Computed values

hexagonal TaPtCu (space group #187) by r²SCAN => nearest neighbours (Pt–Cu) 2.50 Å, nearest neighbours (Ta–Ta) 2.72 Å
orthorhombic Nb2W3Mo (space group #74) by r²SCAN => nearest neighbours (W–Mo) 2.74 Å, nearest neighbours (Nb–W) 2.77 Å
orthorhombic Sr3Ag2Au (space group #65) by r²SCAN => nearest neighbours (Sr–Au) 3.28 Å, nearest neighbours (Sr–Ag) 3.34 Å
cubic Cs4PbNp3O12 (space group #229) by r²SCAN => nearest neighbours (Np–O) 1.91 Å, nearest neighbours (Pb–O) 2.53 Å, nearest neighbours (Cs–O) 3.13 Å
triclinic Na2AlSi3O8(OH) (space group #2) by r²SCAN => nearest neighbours (H–O) 1.04 Å, nearest neighbours (Si–O) 1.59 Å, nearest neighbours (Al–O) 1.74 Å, nearest neighbours (Na–O) 2.26 Å
monoclinic C7HClKNO4 (space group #14) by r2SCAN+rVV10 => nearest neighbours (O–H) 1.00 Å, nearest neighbours (C–N) 1.16 Å, nearest neighbours (C–O) 1.22 Å, nearest neighbours (C–C) 1.36 Å, nearest neighbours (C–Cl) 1.72 Å, nearest neighbours (K–O) 2.69 Å
V4W5Mo (space group P4/mmm) by r²SCAN => nearest neighbours (V–W) 2.66 Å, nearest neighbours (W–Mo) 2.70 Å
La2Rh3 (space group Fdd2) by r²SCAN => nearest neighbours (Rh–Rh) 2.60 Å, nearest neighbours (La–Rh) 2.90 Å